{"formula": "V4ZrS5Se5", "sg": "P3m1, #156", "xc": "r²SCAN", "net magnetic moment μ [μ_B/atom]": 0.28}
{"formula": "NiPtGe", "sg": "F-43m, #216", "case": "with the lattice vectors of PdPtGe", "xc": "LDA", "net magnetic moment μ [μ_B/atom]": 0.00}
{"formula": "NiRe2O8", "sg": "P-3m1, #164", "case": "+3% equibiaxial strain in (0001), other strain components zero", "xc": "rVV10", "net magnetic moment μ [μ_B/atom]": 0.18}
{"formula": "Fe9Al2Zn", "sg": "P-3m1", "xc": "GGA-PBEsol", "net magnetic moment μ [μ_B/atom]": 1.69}
{"formula": "FeRhCoSi", "sg": "F-43m, #216", "xc": "SCAN+rVV10", "net magnetic moment μ [μ_B/atom]": 1.38}
{"formula": "AuNiO2", "sg": "R-3m, #166", "xc": "HSE", "net magnetic moment μ [μ_B/atom]": 0.25}
{"formula": "MnB2", "sg": "P63/mmc, #194", "case": "with the lattice vectors of WB2", "xc": "LDA", "net magnetic moment μ [μ_B/atom]": 0.60, "measured": "unstrained MnB2 (AlB2 type, P6/mmm): saturation moment per atom = 0.0833 μB (bulk magnetic measurements)"}
{"formula": "Mn5SSe3Te", "sg": "R3m, #160", "case": "with the lattice vectors of Zn5SSe3Te", "xc": "LDA", "net magnetic moment μ [μ_B/atom]": 2.37}
{"formula": "CsVF3", "sg": "Pm-3m, #221", "xc": "HSE", "net magnetic moment μ [μ_B/atom]": 0.00}
{"formula": "Cu2CrO2", "sg": "P-3m1, #164", "xc": "r2SCAN+rVV10", "remark": "not the ground state", "net magnetic moment μ [μ_B/atom]": 0.54}
{"formula": "MnS2", "sg": "R-3m, #166", "xc": "rVV10", "net magnetic moment μ [μ_B/atom]": 0.99}
{"formula": "TiVPd8", "sg": "P4/m, #83", "xc": "HSE", "net magnetic moment μ [μ_B/atom]": 0.31}
{"formula": "MnPd5", "sg": "P-62m", "xc": "LDA", "remark": "not the ground state", "net magnetic moment μ [μ_B/atom]": 0.78}
{"formula": "MnZn3Te4", "sg": "P-42m, #111", "case": "biaxially strained by +1.6% in the (110) plane", "xc": "r2SCAN+rVV10", "net magnetic moment μ [μ_B/atom]": 0.00}
{"formula": "Ruddlesden-Popper Sr2MnO4", "case": "biaxially strained by -1.2% in the (100) plane", "xc": "GGA-PBEsol", "remark": "not the ground state", "net magnetic moment μ [μ_B/atom]": 0.43}
{"formula": "MnZnCl2", "sg": "C2/m, #12", "case": "with the lattice vectors of MnHgCl2", "xc": "WC", "net magnetic moment μ [μ_B/atom]": 0.00}
{"formula": "LaFeF6", "sg": "Fm-3m", "xc": "WC", "net magnetic moment μ [μ_B/atom]": 0.62}
{"formula": "Zr3MoS4Se2Te2", "sg": "P1, #1", "xc": "r2SCAN+D3(BJ)", "net magnetic moment μ [μ_B/atom]": 0.17}
{"formula": "tau-MnAl", "sg": "P4/mmm, #123", "case": "+1% axial strain in the [100] direction", "xc": "BEEF-vdW", "net magnetic moment μ [μ_B/atom]": 1.17}
{"formula": "VS2", "sg": "Pa-3, #205", "xc": "HSE", "net magnetic moment μ [μ_B/atom]": 1.00}
{"formula": "RbOsF6", "sg": "R-3m, #166", "case": "with the lattice vectors of CsOsF6", "xc": "r2SCAN+D3(BJ)", "net magnetic moment μ [μ_B/atom]": 0.38}
{"formula": "LiFeF6", "sg": "R-3, #148", "case": "+5.4% shear deformation between [0001] and [11-20]", "xc": "PBEsol0", "net magnetic moment μ [μ_B/atom]": 0.38}
{"formula": "FeIr2", "sg": "P-3m1", "xc": "r2SCAN+SOC", "net magnetic moment μ [μ_B/atom]": 1.01}
{"formula": "MnSe", "sg": "Pmc21, #26", "case": "with the lattice vectors of MnS", "xc": "GGA-PBEsol", "net magnetic moment μ [μ_B/atom]": 0.01}